With r²SCAN, we obtain for substitutional N on the Si sublattice with added H, close to the interface of SiO$_{2}$ on Si(001) (model 2) (8.3 angstroms inside the silicon from interface 1) (remark: one site in one model; shallow levels aren't counted; the passivant doesn't stay bonded at the defect) a most stable charge state over the full Si bandgap of 0.00 e.
With HISS, we obtain for near-interface O interstitial in Si$_{4}$O$_{5}$N$_{2}$/Si(001) (d = 0.1 Å from interface 1 into a-Si$_{4}$O$_{5}$N$_{2}$, bonding: 2 Si (q = 0), 2 Si (q = -2)) (remark: one site in one model; shallow levels aren't counted) a most stable charge state over the full Si bandgap of 0.00 e.